With PET-OMat-S (machine-learned potential), we obtain for PbCd2S3 (Cmmm) a lowest optical phonon at the zone centre (negative if imaginary) of -121.6 cm⁻¹.